With DFT-LDA, we obtain for an As substitutional on Se (AsSe) (site 3 of 3) in a sheet of In$_{4}$SSe$_{3}$ (1 in 12) a net spin moment of the cell of 1 μB and a largest spin moment on one atom of 0.471 μB. With r2SCAN meta-GGA, we obtain for a (100)-oriented surface of Nb$_{2}$Al$_{3}$ intermetallic (space group No. 12) (10.4 Å film) a mean distance to the nearest neighbour of 2.706 Å, a distance between the film's outermost nuclei of 9.344 Å and a shortest distance between two atoms of 2.672 Å. Calculations on Cd$_{5}$S$_{3}$Te$_{2}$ (space group No. 160) with vdW-DF3-opt1 yield a calculated gap between filled and empty levels of 0.000 eV. Calculations on an In substitutional on Zn (InZn) in wurtzite-stannite Cu$_{2}$Se$_{4}$SiZn (1 in 4) with r2SCAN meta-GGA yield a substitution energy of 1.37 eV. Calculations on a neutral O interstitial in Sc3In3Al2N8 (space group P3m1) (32-atom cell, from the pure elements) with MACE-MPA-0 (machine-learned potential) yield a formation energy of 0.15 eV. Calculations on a P substitutional on Te (PTe) in titanium telluride Ti$_{2}$Te$_{3}$ (space group No. 148) (1 in 18) with r2SCAN+SOC yield a density of states within about 0.4 eV of the Fermi level of 0.713 states/eV per atom. Calculations on a (010)-oriented surface of Ti$_{3}$Ru intermetallic (space group No. 71) (4.4 Å film) with rMS-RPBEl yield a density of states within about 0.2 eV of the Fermi level of 1.577 states/eV per atom. With r2SCAN meta-GGA, we obtain for Si substituting for P (site 4 of 6) in GaAl2P3 (space group Pm) (1 in 12) a lattice constant a of 6.697 Å, a lattice constant b of 3.866 Å, a lattice constant c of 9.569 Å, a mean distance from the doped site to its 4 nearest neighbours of 2.407 Å and a change in volume per atom of 0.880 %. Calculations on a (001)-oriented surface of barium vanadium oxide Ba$_{2}$VO$_{4}$ (space group No. 139) (19.9 Å film) with PBEsol+U+SOC yield an electron affinity of 0.90 eV. With r2SCAN meta-GGA, we obtain for the calcium cadmium niobium oxide CaCdNb$_{4}$O$_{12}$ (space group No. 12) a calculated band gap of 3.72 eV. With DFT (PBEsol), we obtain for a neutral C interstitial in Po (space group R-3m) (32-atom cell) a largest shift of a host atom of 0.022 Å. With r2SCAN+rVV10, we obtain for the neutral Al vacancy (VAl) in Al$_{2}$FeMnRh$_{2}$Ti$_{2}$ (space group No. 115) (32-atom cell, from the pure elements) (remark: doubtful) a formation energy of 3.22 eV.